Simulation summary

## alpha-Al₂O₃ (No. 167), copper in an interstitial position (Cuᵢ), charge 0, spin 1/2, about C1 symmetry, nucleus: O with 4 Al at 1.89 to 2.03 Å and 1 Cu at 2.33 Å, 3.7 Å from the atom with the most spin
HSE06 hybrid DFT results
remark: this charge is never the stable one
isotropic ¹⁷O hyperfine constant A_iso: -23.9 MHz
axial component of the ¹⁷O hyperfine tensor, (A∥ − A_iso)/2: -1.62 MHz
quadrupolar coupling constant χ of oxygen-17: 2.12 MHz
quadrupole asymmetry parameter: 0.61
N↑ − N↓ in the atom's Voronoi cell: 0.014 electrons
spin-up minus spin-down s occupation in the atom's PAW sphere: 0.002 electrons

## the gas-phase dissociative electron attachment e⁻ + SnH2(OH)2 → SnH(OH)2 + H⁻
r2SCAN-D4//ωB97X-D3(BJ) results
remark: not checked against measurements
minimum energy thermochemically required for the reaction at 0 K: 2.23 eV